amorphous InGaZnO₄ with 0.9 oxygen atoms per nm² of its clean surface exchanged for chlorine at 2 Cl per O, simulation cell with a 1.16 nm² cross-section parallel to the surface
functional: r2SCAN+rVV10
remark: one patch of a glass that a learned potential made
mean Bader charge before modification of surface Zn bonded to 1 Cl of the added atoms: 1.29 e
mean QTAIM (Bader) atomic charge of surface Zn in the modified surface, 1 added Cl attached: 1.28 e
mean Zn–O back-bond length before modification, for back bonds that stay intact, surface Zn bonded to 1 of the added Cl: 1.950 Å
post-modification average Zn–O back-bond distance (unbroken bonds) at surface Zn sites with 1 added Cl: 1.952 Å

amorphous SiO₂ with 4.1×10¹⁴ OH/cm², reaction [C4H7O2]* + Hf(NMe2)4 → NMe2* + [C4H7O2]Hf(NMe2)3 (Hf(NMe2)4 = tetrakis(dimethylamido)hafnium) at a full inhibitor layer of butanoic acid (bound by nPrCOOH + OH* → C4H7O2* + H2O; 3.4 per nm²), 1.45 nm² supercell, gas pressure 10 Pa
functional: transition-state theory on r2SCAN+rVV10
remark: not checked against measurements; an unconfirmed saddle; one patch of a glass that a learned potential made; the separated products may be too high; the slab has a lower form; with estimated vibrations
base-10 logarithm of the per-site net rate in s⁻¹ at 150 °C, assuming no competing reactions: -13.5
base-10 logarithm of the per-site net rate in s⁻¹ at 250 °C, assuming no competing reactions: -11.9
base-10 logarithm of the per-site net rate in s⁻¹ at 350 °C, assuming no competing reactions: -10.8